Calculated properties

crystal & case & theory & remark & Hf 4f7/2 core-level shift with respect to the substrate line [eV] \\
\hline
HfO₂(1̄11) (monoclinic, hydroxylated, 2.3 terminal OH + 2.3 bridging OH + 2.3 H₂O per nm²) & surface Hf atom (bonded to 6 O, and to O of the adsorbate; 1.9 Å below the adsorbate-free surface's top heavy atom) beside reacted acetylacetone (enol) (split into C5H7O2 (on Hf) and H (on O)), at a coverage of 0.76/nm² & HSE06 ΔSCF on r2SCAN+rVV10 geometries & its lab check passed, but had no case like this; other products may be lower; less sure for a transition metal in a compound & 0.32 \\